HSE06 run on hexagonal gallium(III) nitride, F substitutional on N next to a Li substitutional on Ga, charge +1, spin 1/2, about Cs symmetry, nucleus: N with 3 Ga at 1.94 to 1.95 Å and 1 Li at 2.37 Å, with the most spin finished: N_p↑ − N_p↓ in the atom's PAW sphere = 0.508 electrons
HSE06 run on α-Al2O3 [R-3c], Ag on Al's site, charge -1, spin 1/2, about C1 symmetry, nucleus: O with 3 Al at 1.77 to 1.89 Å and 1 Ag at 2.10 Å, 2.1 Å from the atom with the most spin finished: N_p↑ − N_p↓ in the atom's PAW sphere = 0.023 electrons
HSE06 run on m-zirconium dioxide, Y substitutional on Zr, charge +1, spin 1, about C1 symmetry, nucleus: O with 2 Zr at 2.01 to 2.14 Å and 1 Y at 2.17 Å, 2.83 Å from the atom with the most spin (remark: a lower, rearranged state exists) finished: N_p↑ − N_p↓ in the atom's PAW sphere = 0.033 electrons
HSE06 run on monoclinic hafnia, Mg substitutional on Hf next to a W substitutional on Hf, charge +1, spin 1/2, about C1 symmetry, nucleus: O with 3 Hf at 2.04 to 2.18 Å, 2.75 Å from the atom with the most spin (remark: this charge is never the stable one) finished: N_p↑ − N_p↓ in the atom's PAW sphere = 0.035 electrons